tetragonal Ca3InSn2 in P4/mmm by r2SCAN => shortest Ca–Sn distance 3.29 Å, shortest Ca–In distance 3.32 Å
monoclinic C12H14Cl2I4N2Pb in P21/c by r2SCAN+rVV10 => shortest N–H distance 1.03 Å, shortest H–C distance 1.08 Å, closest C–C contact distance 1.38 Å, shortest C–Cl distance 1.74 Å, shortest H–I distance 2.55 Å, shortest Pb–I distance 3.19 Å
monoclinic La6IrPd2 in P21/c by r2SCAN => shortest La–Ir distance 2.79 Å, shortest La–Pd distance 2.97 Å
orthorhombic ordered Ba0.5Sr0.5CuO2 in Amm2 by r2SCAN => shortest Cu–O distance 1.87 Å, shortest Sr–O distance 2.57 Å, shortest Ba–O distance 2.58 Å
monoclinic SrPd2Sb2 in P21/m by r2SCAN => shortest Pd–Sb distance 2.65 Å, shortest Sr–Pd distance 3.38 Å
rhombohedral Na4LaSc3Se8 in R-3m by r2SCAN => shortest Sc–Se distance 2.75 Å, shortest Na–Se distance 2.89 Å, shortest La–Se distance 2.93 Å
hexagonal VRuAs in P-62m by r2SCAN => shortest Ru–As distance 2.42 Å, shortest V–As distance 2.61 Å
Ag3TeSe4 in C2/m by r2SCAN => shortest Ag–Se distance 2.64 Å, shortest Te–Se distance 2.83 Å
Ca5CuAg4 in P4/mmm by r2SCAN => shortest Ca–Cu distance 3.10 Å, shortest Ca–Ag distance 3.18 Å
rhombohedral Ba3NdIrO6 in R-3c by r2SCAN => shortest Ir–O distance 2.13 Å, shortest Nd–O distance 2.38 Å, shortest Ba–O distance 2.70 Å
monoclinic Sr2YbTaO6 in P21/c by r2SCAN => shortest Ta–O distance 1.99 Å, shortest Yb–O distance 2.20 Å, shortest Sr–O distance 2.52 Å
RbKPtP2 in Cmcm by r2SCAN+rVV10 => closest P–P contact distance 2.18 Å, shortest Pt–P distance 2.41 Å, shortest K–P distance 3.27 Å, shortest Rb–P distance 3.40 Å
Fe2NiB in I-4 by r2SCAN => shortest Ni–B distance 2.11 Å, shortest Fe–B distance 2.15 Å
tetragonal NbPd5Zn in P4/mmm by r2SCAN => shortest Pd–Zn distance 2.53 Å, shortest Nb–Pd distance 2.74 Å, closest Pd–Pd contact distance 2.74 Å
hexagonal Ti6IrP2 in P-62m by r2SCAN => shortest Ti–Ir distance 2.49 Å, shortest Ti–P distance 2.56 Å
tetragonal NbNiRhGa in I-4m2 by r2SCAN => shortest Nb–Ni distance 2.67 Å, shortest Nb–Rh distance 2.67 Å, shortest Ni–Ga distance 2.67 Å
tetragonal Cr3Al4 in I4/mmm by r2SCAN => closest Cr–Cr contact distance 2.52 Å, shortest Cr–Al distance 2.59 Å
rhombohedral Tl2CeOs3O12 in R-3m by r2SCAN => shortest Os–O distance 1.88 Å, shortest Ce–O distance 2.25 Å, shortest Tl–O distance 2.70 Å
monoclinic RbVO2(SeO4)·3H2O in P21 by r2SCAN => shortest H–O distance 0.97 Å, shortest V–O distance 1.61 Å, shortest Se–O distance 1.62 Å, shortest Rb–O distance 2.89 Å
tetragonal Zr2NbGa in P4/mmm by r2SCAN => shortest Zr–Ga distance 2.94 Å, shortest Zr–Nb distance 2.95 Å
monoclinic ordered Na0.75Li0.25AgF2 in C2/m by r2SCAN => shortest Li–F distance 2.08 Å, shortest Na–F distance 2.23 Å, shortest Ag–F distance 2.45 Å
monoclinic KAgCoCl6 in C2 by r2SCAN+U+rVV10 => shortest Co–Cl distance 2.43 Å, shortest Ag–Cl distance 2.49 Å, shortest K–Cl distance 3.07 Å
tetragonal K2NiWO2(PO4)2 in P41212 by r2SCAN+U => shortest P–O distance 1.51 Å, shortest W–O distance 1.77 Å, shortest Ni–O distance 2.03 Å, shortest K–O distance 2.64 Å
monoclinic NaCuUSe4 in P21/m by r2SCAN => shortest Cu–Se distance 2.34 Å, shortest U–Se distance 2.74 Å, shortest Na–Se distance 2.98 Å